DFT results

TiMoGa6 (space group No. 123) by r2SCAN meta-GGA -> bare Drude plasma energy 2.44 eV, lowest plasmon frequency 15.73 eV, solar absorptance at zero transmittance 47 %, visible light transmittance of a 10 nm film 16 %, spectral width of the indefinite-permittivity range 0.00 eV, mean imaginary part of the interband dielectric function from 800 to 2500 nm 19
CsKAgBr3 (space group No. 11) by r2SCAN+rVV10 -> Cs 5p orbital occupancy per atom 6.0, barycentre of the filled part of the Cs 5p band referenced to the valence band edge E_v -6.77 eV, K 3p orbital occupancy per atom 6.0, barycentre of the filled part of the K 3p band referenced to the valence band edge E_v -11.70 eV, Ag 4d orbital occupancy per atom 9.9, barycentre of the filled part of the Ag 4d band referenced to the valence band edge E_v -2.14 eV
AuGeSiP3 (space group No. 8) by r2SCAN meta-GGA -> G-modulus 44.2 GPa, Young's modulus (Y) 115 GPa, Poisson coefficient 0.30, crystal density 5.45 g/cm^3, bulk modulus 93.2 GPa, universal anisotropy 1.0
Sb2Se (space group No. 10) by r2SCAN+rVV10 -> DOS at E_F with SOC 0.36 per eV per atom